DFT results

* InPd3 [R-3m]: rev-vdW-DF2 density of states N(E) averaged over approximately E_F ± 0.4 eV 0.791 states/eV per atom
* L12 SnNi3: DFT-LDA density of states N(E) averaged over approximately E_F ± 0.4 eV 0.811 states/eV per atom
* Nb2CSe2 [C2/m]: BEEF-vdW density of states N(E) averaged over approximately E_F ± 0.4 eV 0.247 states/eV per atom
* RuPtO4 [Cmmm]: r2SCAN meta-GGA (remark: doubtful: the cells may be in different spin or electronic states, so their differences needn't come from the stated change) density of states N(E) averaged over approximately E_F ± 0.4 eV 0.518 states/eV per atom
* Pd2In5Sr [Immm]: r2SCAN meta-GGA density of states N(E) averaged over approximately E_F ± 0.4 eV 0.326 states/eV per atom, ω_max(Γ) of the simulation cell 211.8 1/cm
* Cd4LaCa3Si4 [C2/m]: DFT (PBEsol) density of states N(E) averaged over approximately E_F ± 0.4 eV 0.361 states/eV per atom, G_VRH 33.79 GPa, Hill Young's modulus E_H 83.69 GPa, ω_max(Γ) of the simulation cell 301.0 1/cm, polycrystalline Poisson's ratio ν (Hill average) 0.238, aggregate compressional wave velocity V_P 4.429 km s⁻¹
* AlCo2Si [P4/mmm]: r²SCAN+rVV10 density of states N(E) averaged over approximately E_F ± 0.4 eV 0.257 states/eV per atom, spin polarization near E_F 54.66 %, largest local spin magnetic moment μ_spin 0.728 Bohr magnetons, mixing enthalpy with respect to Pm-3m CoSi and Pm-3m CoAl -82.73 meV/atom
* AlB2-type zirconium diboride: r2SCAN meta-GGA density of states N(E) averaged over approximately E_F ± 0.4 eV 0.100 states/eV per atom, intraband plasma frequency ω_p (isotropic average) 4.511 eV, free-carrier plasma energy in the ab plane 4.562 eV, ħω_p,c 4.409 eV, directionally averaged resistivity–mean free path product 23.16 10⁻¹⁶ Ω m², ρ_0λ within the basal plane 22.58 10⁻¹⁶ Ω m²
* ZnCoHf4 [P4/mmm]: PBEsol+SOC density of states N(E) averaged over approximately E_F ± 0.4 eV 0.772 states/eV per atom
* Sn2LaSb [P4/mmm]: DFT (PBEsol) density of states N(E) averaged over approximately E_F ± 0.4 eV 0.639 states/eV per atom
* MnZn4 [Im-3m]: r2SCAN meta-GGA (remark: not the ground state) density of states N(E) averaged over approximately E_F ± 0.4 eV 0.586 states/eV per atom, ω_max(Γ) of the simulation cell 302.9 1/cm, largest local spin magnetic moment μ_spin 3.434 Bohr magnetons
* ordered Hf1.5Ti1.5Fe2Ni [I4/mmm]: vdW-DF2 density of states N(E) averaged over approximately E_F ± 0.4 eV 0.947 states/eV per atom, mixing enthalpy with respect to P4/mmm Hf3Fe2Ni and P4/mmm Ti3Fe2Ni 24.61 meV/atom
* AuGeSb [P2_13], at the lattice parameters of AuSnSb: BLYP density of states N(E) averaged over approximately E_F ± 0.4 eV 0.491 states/eV per atom
* Ta4Cu3 [P6/mmm]: DFT-LDA density of states N(E) averaged over approximately E_F ± 0.4 eV 0.785 states/eV per atom
* AuCuZr8Hf2 [I4/mmm]: HSE06 hybrid DFT density of states N(E) averaged over approximately E_F ± 0.4 eV 0.876 states/eV per atom, ω_max(Γ) of the simulation cell 203.4 1/cm, mixing enthalpy with respect to P4/mmm HfZr4Cu and P4/mmm HfZr4Au 1.748 meV/atom
* ordered MnCo2Al1.5In1.5 [I4/mmm]: r²SCAN+rVV10 density of states N(E) averaged over approximately E_F ± 0.4 eV 0.609 states/eV per atom, spin polarization near E_F -31.54 %, largest local spin magnetic moment μ_spin 3.596 Bohr magnetons
* ZnAlCu2Mg8 [P422], under uniaxial strain of -1% in the [001] direction: HSE06 hybrid DFT density of states N(E) averaged over approximately E_F ± 0.4 eV 0.318 states/eV per atom
* SnIn [Fddd]: r2SCAN meta-GGA density of states N(E) averaged over approximately E_F ± 0.4 eV 0.486 states/eV per atom
* VZrS4 [P2/m]: r²SCAN+D3(BJ) density of states N(E) averaged over approximately E_F ± 0.4 eV 0.413 states/eV per atom, spin polarization near E_F 85.40 %, ω_max(Γ) of the simulation cell 350.5 1/cm, largest local spin magnetic moment μ_spin 1.180 Bohr magnetons
* ordered Ta2Si0.25Ge0.75 [P422]: r2SCAN meta-GGA density of states N(E) averaged over approximately E_F ± 0.4 eV 0.561 states/eV per atom
* ordered Ta0.5Nb1.5BC [Cm]: WC density of states N(E) averaged over approximately E_F ± 0.4 eV 0.370 states/eV per atom
* ordered Ba0.5Sr0.5GaAl [P4mm]: HSE06 hybrid DFT density of states N(E) averaged over approximately E_F ± 0.4 eV 0.234 states/eV per atom
* GaLa3O [Pm-3m]: DFT-LDA density of states N(E) averaged over approximately E_F ± 0.4 eV 0.582 states/eV per atom
* AlTa3C2 MAX phase, 16 GPa: r2SCAN meta-GGA density of states N(E) averaged over approximately E_F ± 0.4 eV 0.140 states/eV per atom